A surface Hf atom (bonded to 3 O, 4 F and H; 2.1 Å below the adsorbate-free surface's top heavy atom) beside intact adsorbed SiH2(NHtBu)2 on monoclinic HfO2(-111) fluorinated to 18.3 F atoms/nm² (coverage = 0.76/nm2) was studied in r²SCAN ΔSCF on r²SCAN+rVV10 geometries (remark: its lab check passed, but had no case like this; the surface is metastable, as it has a lower form; a bond of the surface opens; less sure, as electrons probably drifted into a level that the hole pulls down; less sure for a transition metal in a compound), where its hafnium 4f7/2 core-electron binding energy shift (ΔCEBE) from the same level in the substrate equals 0.50 eV and its final-state contribution to the Hf 4f7/2 core-level shift relative to the substrate peak equals -0.08 eV.